| Crystal | Symmetry | Case | Method | Remark | Result |
|---|---|---|---|---|---|
| amorphous-phase Si₂N₂O | - | one N2 molecule, at one cell's bottleneck, in a ring of 7 Si, 5 N and 2 O atoms, centred 1.54 Å from the nearest atom of the undisturbed glass, closest contact N to O 2.27 Å | PBE0-D3(BJ) on r²SCAN+rVV10 geometries | not checked against measurements; a learned potential made the glass; for the intact gas, which may also react with the glass | barrier to permeation (highest point of the easiest path through the glass, relative to the free gas) 4.44 eV; barrier to diffusion (highest point of the easiest path through the glass, relative to the lowest site) 3.86 eV |
| baddeleyite (ZrO₂) | - | complex formed by Ca incorporated on the Zr sublattice and Ta incorporated on the Zr sublattice (Ca_Zr–Ta_Zr), charge 0, spin 1/2, about C1 symmetry, nucleus: O with 3 Zr at 2.06 to 2.23 Å, 2.61 Å from the atom with the most spin | DD-PBE0 on HSE06 geometries | this charge is never the stable one | isotropic ¹⁷O hyperfine coupling a -15.0 MHz; axial ¹⁷O hyperfine coupling b (A∥ = a + 2b) -13.4 MHz; quadrupole coupling eQVzz/h of ¹⁷O -1.77 MHz; net spin on the atom (in its Voronoi cell) 0.078 electrons |
| interstitial H near the interface of Al2O3 on Ge(001) | - | 0.9 Å into the amorphous Al2O3 from interface 1, the upper (001) face of Ge against Al2O3, bonded to 1 O at charge +1, bonded to 1 O at charge -1 | hybrid DFT (HSE06) | one site in one model; includes a wider rearrangement of the stack; the H stays a proton, with its electrons on the stack's own atoms; this method missed its lab check; includes rebonding | mass-weighted displacement ΔQ between the charge states (+1/-1) 13.6 amu^½ Å |
| displacement of 2 H₂O from aqueous [Rh(H₂O)₆]³⁺ by one C₂H₈N₂ to form [Rh(C₂H₈N₂)(H₂O)₄]³⁺ | - | ligand, in any protonation state: ethylenediamine | r²SCAN-D4/SMD//B3LYP-D4 with 12 explicit outer waters | the same calculation in ωB97M-V/SMD missed its lab check; the method's mean absolute error on like measurements is 2.9 log units; a structure keeps a stray imaginary mode | log10 of the binding constant at 25 °C 26.4 |
| S substituting for Te in free-standing monolayer GaTe | - | - | rev-vdW-DF2 | - | most stable charge with Fermi level in mid gap 0.00 e |
| initially bare α-quartz SiO2(0001), closed by siloxane bridges, after replacing 0.7 O per nm² by S | - | surface area of 1.44 nm² per cell | HSE06//r²SCAN+rVV10 | - | highest occupied level of the slab's upper half (relative to vacuum) -8.10 eV; lowest unoccupied level of the slab's upper half (relative to vacuum) -1.31 eV |
| reactant complex of the gas-phase ligand exchange Ir(EtCp)(cod) + AlCl3 → Ir(cod)Cl + Al(EtCp)Cl2 | - | singlet; cod: 1,5-cyclooctadiene | ωB97M-V//ωB97X-D3(BJ) | not checked against measurements | enthalpy at 298 K relative to the separated reactants -70.1 kJ/mol |
| gaseous ScMe3 | - | name: trimethylscandium | binary-encounter-Bethe (BEB) theory on G0W0 levels//ωB97X-D3(BJ) | not checked against measurements | total electron-impact ionization cross section at 70 eV 14.9 Å²; total electron-impact ionization cross section at 100 eV 14.3 Å²; total electron-impact ionization cross section at 200 eV 11.1 Å²; total electron-impact ionization cross section at 500 eV 6.37 Å²; total electron-impact ionization cross section at 1000 eV 3.84 Å² |
| Al₂O₃ on the As-terminated In₀.₅Ga₀.₅As(001) surface | - | As atom (bonded to 1 O at 2.00 Å, 1 Ga at 2.51 Å and 1 In at 2.70 Å; bonded to the added O; 1.1 Å into the In0.5Ga0.5As from the interface) at an As dangling bond (backed by one Al, one Ga and one In) with added OH (charge 0; 0.6 Å into the In0.5Ga0.5As from the interface) in a stack | r²SCAN ΔSCF on HSE06 geometries | atoms' shifts narrowly missed their lab check; one small model of the interface; the alloy is an ordered stand-in | core-level As 3d binding-energy shift (relative to the same atom without the defect) 0.22 eV |
| monoclinic As₂Se₃ | - | interstitial Cr atom (Crᵢ) | DD-RSH-CAM | - | distance from the Cr atom to its nearest neighbour, Se (charge +2) 2.62 Å; distance from the Cr atom to its nearest neighbour, Se (charge +1) 2.68 Å |
| amorphous oxide of In and Ga in the atomic ratio 1:2 | - | O atom (bonded to 1 In and 2 Ga at 1.85 to 2.10 Å) (the lower in coupling of 2 such), no defects, quench #7 | r²SCAN with semicore states | such values missed their lab check; a learned potential made the glass | quadrupole coupling C_Q of ¹⁷O 5.16 MHz |
| monoclinic HfO₂ | - | complex formed by La incorporated on the Hf sublattice and W incorporated on the Hf sublattice (La_Hf–W_Hf), charge -2, spin 3/2, about C1 symmetry, nucleus: W with 6 O at 2.03 to 2.20 Å, part of the defect and with the most spin | DD-PBE0 on HSE06 geometries | transition-metal guests' couplings missed their lab check; much of the isotropic part may be the PAW potential's error; the PAW potential made test molecules' isotropic parts too large; the orbital term is left out, and may be large; the isotropic part lacks core polarization | isotropic ¹⁸³W hyperfine coupling a -185 MHz |
| Ru(CO)₅/RuAl(100) (Al termination, CH₃CH(CH₂)CH₃ precoverage 3.1 nm⁻²) | - | in-plane cell area 1.61 nm² | optB88-vdW//rev-vdW-DF2 | the same calculation in rev-vdW-DF2 missed its lab check on clean surfaces | adsorption energy (negative if bound) -1.83 eV; change in adsorption energy from the clean surface (positive if weaker) 0.32 eV |
| 2L-CdI₂ (antiparallel, AbC AcB → AbC BaC sliding) | - | atomic planes listed from the bottom, A/B/C for anions and a/b/c for cations | DFT (LDA) | not checked against measurements; the LDA lacks long-range dispersion | interlayer binding energy 8.03 meV/Å² |
| iodine-doped ZnTe (F-43m) with a dopant concentration of 2.8×10²⁰ atoms/cm³ (1.56% of the tellurium replaced) | - | neutral dopants in a periodic supercell, lattice constants fixed at the undoped r2SCAN+rVV10 values, without SOC | LAK on r²SCAN geometries | not checked against measurements | energy of the conduction valley at L relative to the band edge (undoped host) 0.255 eV; change on doping in the energy of the conduction valley at L relative to the band edge 0.010 eV |
| amorphous oxide of In and Ga in the atomic ratio 3:1 | - | O atom (neighbours Ga at 1.90 Å (which has 4 O), Ga at 1.96 Å (6 O), In at 2.08 Å (5 O)), sample 7, generated by quenching, no defect introduced, smeared by 1 eV, energy axis anchored to the peak position measured for ZnO | LAK with a full core hole on r²SCAN geometries | not checked against measurements; a learned potential made the glass | peak cross-section of the O K-edge absorption (1st of 2 peaks) 0.77 Mb; peak cross-section of the O K-edge absorption (2nd of 2 peaks) 1.25 Mb |
| insertion WO₂Cl₂(g) + SiHCl(g) → WO₂(SiHCl₂)Cl(g) | - | - | r²SCAN-D4//ωB97X-D3(BJ) | the same calculation in ωB97M-V missed its lab check on transition metals' reaction enthalpies | reaction enthalpy at 298 K -170.0 kJ/mol |
| interfacial Bi in the Cu(111)/TaN(111) coincidence cell (rocksalt TaN terminated by Ta) | - | solute coverage 1 atom per 0.72 nm², 13:9 coincidence cell, 13.9° rotation, TaN strained -2.3% and -2.3% | DFT (r2SCAN) | not checked against measurements; an idealized interface, with no sites tried inside the TaN; the partner has distorted; the conductor would break within itself first | free-surface segregation energy from a substitutional site in bulk Cu (negative if bound) (solute on the Cu fracture surface) -2.79 eV |
| clean (111) surface of copper | - | Ti atom (bonded to 4 O) of intact adsorbed Ti(OiPr)4, at a coverage of 0.67/nm² | r²SCAN on r²SCAN+rVV10 geometries | - | Bader charge of Ti (ground state) 2.21 e; Bader charge of Ti (with the core hole, counting its charge) 1.87 e; adsorbate's gain of Bader electrons with the core hole (which overstates the charge transfer) 1.08 |
| the reaction MoI4* + Si* → MoI3* + SiI* on Si-terminated Mo3Si(110) precovered with 17.7 Si per nm² | - | 1.35 nm² cell | rev-vdW-DF2 | this method puts whole depositions too far uphill; the surface itself rearranges; the search may have missed a lower arrangement of the layer | reaction energy (each species adsorbed separately) -1.21 eV |
| phosphosilicate glass with one P to eight Si (modelled as Si32P4O74) | - | reaction Si-O + H2S → Si-SH + H-O of one molecule with one Si-O bond, at one 1.63 Å bond picked for a low product, with the attacked Si bonded to 4 O, and the leaving O to 2 Si at an angle of 137° to the bond | r²SCAN+rVV10 | this method missed its lab check on reaction energies; the glass is a bond-switching model | reaction energy (from the free gas and the empty glass, negative if favourable) 0.07 eV |
| W(CO)₆/NH₃ process for W, W(CO)₆(g) + 6 NH₃(g) → W(s) + 6 HCN(g) + 6 H₂O(g) | - | - | CCSD(T) with measured sublimation enthalpies | - | reaction enthalpy at 298 K 5.63 eV |
| Pt2Al3 | P-3m1 | free-standing 1.06 nm thick (01-12) film, 15 atomic layers, 300 K, current along [01-1-1] | PBEsol + non-self-consistent spin-orbit coupling on rescaled r²SCAN geometries | not checked against measurements | ballistic conductance per width 2.95 G₀/nm; ballistic conductance per cross-sectional area 0.216 ×10¹⁵ S/m²; ratio to the bulk's ballistic conductance per area 0.507; ratio to the bulk's conductivity (at the same constant relaxation time) 0.206 |
| GaN | - | complex formed by Ca incorporated on the Ga sublattice and In incorporated on the Ga sublattice (Ca_Ga–In_Ga), charge +1, spin 1, about Cs symmetry, nucleus: N with 3 Ga at 1.96 to 1.99 Å and 1 Ca at 2.26 Å, with the most spin, mean of 2 alike | r²SCAN on HSE06 geometries | in a test radical the isotropic part was over 25% off the all-electron value | isotropic ¹⁴N hyperfine coupling a 18.6 MHz; axial ¹⁴N hyperfine coupling b (A∥ = a + 2b) 13.7 MHz |
| the reaction Co(Me-amd)2(g) + 7 CH3CH(CH3)OH(g) → Co(s) + 7 CH3C(CH3)O(g) + 2 N2(g) + 8 CH4(g) | - | Me-amd: N,N'-dimethylacetamidinate | ωB97M(2) with measured sublimation enthalpies | the same calculation in ωB97M-V missed its lab check | reaction enthalpy at 298 K -3.55 eV |
| tetragonal TiTaN₂ | #141 | H diffusing interstitially, highest saddle for 3D diffusion, H coordinated by 1 Ti, 1 Ta and 2 N | DFT (r2SCAN) | the real crystal is probably full of vacancies, unlike this ideal one; rough, from a coarse k-mesh | relaxation volume 5.5 Å³ |
| α-Al2O3 | R-3c | interstitial W, charge +2, spin 1, about S6 symmetry, nucleus: W with 6 O at 2.08 Å and 2 Al at 2.31 Å, part of the defect and with the most spin | hybrid DFT (HSE06) | transition-metal guests' couplings missed their lab check; much of the isotropic part may be the PAW potential's error; the PAW potential made test molecules' isotropic parts too large; the orbital term is left out, and may be large; the isotropic part lacks core polarization; in a test radical the isotropic part was over 25% off the all-electron value | isotropic ¹⁸³W hyperfine coupling a -200 MHz |
| product complex of the vapor-phase ligand redistribution TaH(CH₃)₂Cl₂ + BH₃ → TaH₂(CH₃)Cl₂ + BH₂CH₃ | - | calculated as a singlet | ωB97X-D3(BJ) | - | Ta-C distance (bond that the reaction breaks) 3.81 Å; Ta-C Mayer bond order (bond that the reaction breaks) 0.00; B-H distance (bond that the reaction breaks) 1.29 Å; B-H Mayer bond order (bond that the reaction breaks) 0.54; Ta-H distance (bond that the reaction forms) 1.95 Å; Ta-H Mayer bond order (bond that the reaction forms) 0.40 |
| an O vacancy holding one H in amorphous In-Hf-Zn oxide (In:Hf:Zn = 3:1:2) | - | Fermi level at the conduction band minimum, against ½O2 and ½H2 | HISS | a learned potential made the glass; not checked against measurements | standard deviation over sites of the formation energy (charge +1) 0.27 eV |
| amorphous InGa₃Zn₂O₈ with an amorphous Al₂O₃ overlayer | - | O atom (bonded to 2 Al at 1.76 to 1.91 Å and 1 In at 2.11 Å; 0.9 Å into the amorphous Al2O3 from the interface) in a stack | PBEsol ΔSCF on HSE06 geometries | atoms' shifts narrowly missed their lab check; one small model of the interface | core-level O 1s binding-energy shift (relative to the mean line inside the amorphous Al2O3) -0.38 eV; initial-state part of the O 1s shift (relative to the mean line inside the amorphous Al2O3) 0.18 eV; final-state (screening) part of the O 1s shift (relative to the mean line inside the amorphous Al2O3) -0.56 eV |
| elementary step IrF* → Ir* + F* on Ir(111) in the presence of 3.9 preadsorbed N* per nm² | - | in-plane cell area 1.03 nm² | rev-vdW-DF2 | - | Ir-F distance in the transition state (breaking bond) 2.15 Å; magnitude of the transition state's imaginary frequency (rigid slab) 79 cm-1; net Bader charge on the adsorbate in the transition state -0.30 e; zero-point correction to the forward barrier -0.02 eV |
| tetragonal MoSi₂ | #139 | (001) cleavage with Co replacing Mo atoms at the fracture plane, C11b-type structure, Co coverage 2.44 nm⁻² (1 per 4 in-plane primitive cells), neutral supercell, cut across a 1.33 Å interplanar gap, both faces Si-terminated | DFT (r2SCAN) | not checked against measurements | change in the rigid work of separation per Co atom (from the pure crystal's) -1.33 eV; peak traction (in rigid separation) 33.3 GPa; relative change in the peak traction (from the pure crystal's) -5.7 % |